Computed values

compound & case & theory & remark & distance from O to its nearest bonded H neighbour [Å] & longest O–H bond length [Å] & shortest H···acceptor distance for H-bonds donated to O [Å] \\
\hline
OH-terminated AlN(0001) with H₂O replacing OH on one in four of the top Al atoms & surface O atom (bonded to 2 H and Al; donating 2 H bonds to O; level with the adsorbate-free surface's top heavy atom; O-Al 1.79 Å) beside reacted acetic acid (split into C2H3O2 (on Al) and H (on O)), θ = 1.00 nm⁻² & r2SCAN+rVV10 & the slab has an unscreened polarization field; the surface is metastable, as it has a lower form; other products may be lower & 1.00 & 1.14 & 1.27 \\